r2SCAN predicts that orthorhombic TlCu2I3 (space group Cmcm) has a calculated band gap of 2.12 eV.
r2SCAN predicts that tetragonal Ca2Co4GaP3 (space group P4mm) has a rigidity modulus of 80 GPa and a Young's modulus E of 189 GPa.